{"formula": "corundum-type Mg₄Nb₂O₉", "xc": "r2SCAN", "high-frequency dielectric constant ε_∞": 3.80, "ionic contribution to the dielectric constant": 9.39, "index of refraction (n)": 1.95, "linear birefringence": 0.019, "below-bandgap Fresnel reflectance": 0.104, "electronic polarisability [Å³ per formula unit]": 18.6}
{"formula": "La₃Ni₂B₂N₃", "sg": "I4/mmm, No. 139", "xc": "r2SCAN", "resistivity ρ_a at T = 300 K [μΩ·cm]": 22, "ρ (I ∥ c) at 300 K [μΩ·cm]": 72}